Calculated properties

- trigonal Au₂Sc₂SnS₄ in P3̄m1, trigonal: r2SCAN+rVV10 calculated density 6.44 g/cm^3, formation energy with respect to competing phases 232 meV per atom, cohesive energy per atom 4.65 eV atom⁻¹, electronic density of states at the Fermi level N(EF) 0.27 per eV per atom
- MnGe in P6/mmm, (20-21) surface: r2SCAN meta-GGA E_vac − EF 4.42 eV